Crystal & Space group & Functional & 400–700 nm absorption cross section per volume of a sphere in water in the small-particle limit [μm²/μm³] & 700–1350 nm absorption cross section per volume of a sphere in water in the small-particle limit [μm²/μm³] \\
\hline
AlCrB & No. 63 & r2SCAN & 7.9 & 2.4 \\
BaCa2YAu4 & R-3m & r2SCAN & 33 & 6.9 \\
FeTaHf & No. 107 & r2SCAN & 11 & 4.3 \\
UPH & No. 187 & r2SCAN & 9.3 & 3.0 \\
ZnCa2Ge3 & No. 194 & r2SCAN & 9.5 & 2.1 \\
In3Bi3S8 & No. 166 & r²SCAN+rVV10 & 6.1 & 6.8 \\
AgMnO3 & Im-3 & r²SCAN+U & 13 & 12 \\
Ti5Ga2Si2 & Cmce & r2SCAN & 15 & 5.2 \\
AuSr & No. 63 & r2SCAN & 35 & 8.5 \\
InZnAg2Ca4 & No. 166 & r2SCAN & 36 & 4.8 \\
Y6Sb2PTe3 & No. 12 & r²SCAN+rVV10 & 11 & 14 \\
ZnPt4Sr2Sb3 & No. 115 & r2SCAN & 24 & 7.8 \\
Au5Y & No. 8 & r2SCAN & 18 & 6.4 \\
V2ZrScSb2 & No. 107 & r2SCAN & 16 & 5.1 \\
AgPtSc2 & No. 123 & r2SCAN & 30 & 7.6 \\
La3Ge3Si2 & No. 63 & r2SCAN & 17 & 5.0 \\
WMn2Sr3O9 & No. 164 & r²SCAN+U & 12 & 7.0 \\
Al6Pt3Ca & No. 11 & r2SCAN & 21 & 6.4 \\
NbHfC & No. 31 & r2SCAN & 13 & 6.1 \\
Sn4SbTeSe2 & No. 10 & r²SCAN+rVV10 & 8.7 & 1.7 \\
PtSr2Ge3 & No. 25 & r2SCAN & 12 & 5.1 \\
Ni4DyAs2 & No. 136 & r2SCAN & 21 & 6.6 \\
MoWNb14 & No. 65 & r2SCAN & 12 & 4.4 \\
AlMn3 & No. 47 & r2SCAN & 14 & 3.7 \\